Calculated properties

HSE06 predicts that the $\mathrm{Al_{Hf}}$-$\mathrm{Al_{Hf}}$ complex in monoclinic HfO$_2$ (remark: the host may rearrange around Al_Hf–Al_Hf(+2); a lower state of Al_Hf–Al_Hf(+2) may be missing; the host may rearrange around Al_Hf(+1)) has a binding energy (positive if they attract) (Fermi level at the host's own trapped hole's level) of 2.14 eV.
r²SCAN predicts that the $\mathrm{Si_{Al}}$-$\mathrm{Y_{Al}}$ complex in wurtzite AlN has a binding energy (positive if they attract) (Si_Al(+1) + Y_Al(0) → Si_Al–Y_Al(+1)) of 0.13 eV and a binding energy (positive if they attract) (Si_Al(-1) + Y_Al(0) → Si_Al–Y_Al(-1)) of 0.57 eV.